Computed values

Compound & Case & Functional & Remark & Result \\
\hline
sinoite (disilicon dinitride oxide) & V(O)–V(O) center, charge -1, spin 1/2, about Cs symmetry, nucleus: N with 3 Si at 1.72 to 1.83 Å, 1.83 Å from the atom with the most spin, mean of 2 alike & HSE06 hybrid DFT & - & PAW-sphere p spin population of the atom 0.011 electrons \\
W(110) + (2×1)-O(3-fold hollow) at θ = 1/2 & MoF6 adsorbed, simulation cell cross-section 1.13 nm² & transition-state theory on rev-vdW-DF2//r2SCAN+rVV10 & not checked against measurements; includes a rearrangement of the surface & Arrhenius activation energy for molecular desorption (250 °C) 1.13 eV; 150 °C rate constant for desorption as the intact molecule, as log10(k/s⁻¹) 3.5; 250 °C rate constant for desorption as the intact molecule, as log10(k/s⁻¹) 6.1; 350 °C rate constant for desorption as the intact molecule, as log10(k/s⁻¹) 7.9; 450 °C rate constant for desorption as the intact molecule, as log10(k/s⁻¹) 9.1 \\
RuAl(110)-supported Rh_3 cluster (bare support) & lowest-energy structure lying parallel to the surface & DFT (PBEsol) & - & shortest Rh-Rh bond length in the cluster 2.59 Å; min. distance to a surface aluminum atom 2.40 Å; Bader charge transfer from the cluster to the support (positive when the cluster loses electrons) -2.13 e; sum of the Hirshfeld spin moments of the cluster atoms 0.0 μB; adhesion energy from a single-point free-cluster reference at the supported geometry (positive if bound) 12.97 eV \\
gas-phase ion-pair formation e⁻ + BMe(OMe)2 → B(OMe)2⁺ + CH3⁻ + e⁻ & - & B2GP-PLYP-D3(BJ)//ωB97X-D3(BJ) & not checked against measurements & thermodynamic threshold (T = 0 K) 10.38 eV \\
[Al(NMe2)3]2 adsorbed on bare Cu(111) & molecular adsorption, coverage 0.67 nm⁻² & r2SCAN+rVV10 & - & shortest bond length between an N atom of the adsorbate and an Cu atom of the surface 2.24 Å; largest adsorption-induced change in Al-N bond length 0.089 Å; largest adsorption-induced change in C-N bond length 0.031 Å \\
hydroxylated (-111) surface of monoclinic HfO2 with 2.3 terminal and 2.3 bridging OH groups per nm² & Cl atom (in Cl2HHfO; bonded to Hf) of the adsorbed product of the step O-HfCl3* + H2O → O-HfCl2(OH)* + HCl (earlier: HfCl4 binds at O-H and loses Cl as HCl), adsorbed at an areal density of 0.76/nm² & PBEsol ΔSCF on r2SCAN+rVV10 geometries & not checked against measurements; the product may have lower forms & Cl 2p3/2 binding energy shift relative to Cl bonded to Hf in gas-phase HfCl4 -2.25 eV \\
SiH2 adsorbed on α-cristobalite SiO2(101) with 2.4 OSiMe3 and 2.4 OH per nm² & coverage 0.61 per nm², intact & HSE06-D3//r2SCAN+rVV10 & not checked against measurements; distant slab atoms move, so it may depend on the cell's size; one of several forms of this termination; at best metastable, as a reacted form is lower in r2SCAN+rVV10 & E_ad (negative values indicate attraction to the surface) -1.21 eV \\
bare Ru(0001) surface & AlCl3 adsorbed, simulation cell cross-section 1.01 nm² & RPBE//r2SCAN+rVV10 & not checked against measurements & energy of molecular adsorption, with negative values meaning bound -1.11 eV \\